{"formula": "α-GeSe", "sg": "Pnma", "case": "Hf on Ge's site", "xc": "HSE06", "closest hafnium–selenium distance, charge state +2 [Å]": 2.72, "displacement of Hf from the lattice site in charge state +2 [Å]": 0.69, "closest hafnium–selenium distance, charge state +1 [Å]": 2.68, "displacement of Hf from the lattice site in charge state +1 [Å]": 0.50, "closest hafnium–selenium distance, charge state 0 [Å]": 2.66, "displacement of Hf from the lattice site in charge state 0 [Å]": 0.50}